Calculated properties

AgGaSiO4 (space group I-4, no. 82) / DFT-r2SCAN / elastic constant (C11): 128 GPa / elastic constant (C12): 59.6 GPa / elastic constant (C13): 74.6 GPa / elastic constant (C33): 108 GPa / elastic constant (C44): 31.5 GPa / elastic constant (C66): 31.2 GPa
lithium dihydrogen phosphate (space group Pna21, no. 33) / DFT-r2SCAN / elastic constant (C11): 46.7 GPa / elastic constant (C12): 20.5 GPa / elastic constant (C13): 26.6 GPa / elastic constant (C22): 63.1 GPa / elastic constant (C23): 21.1 GPa / elastic constant (C33): 63.1 GPa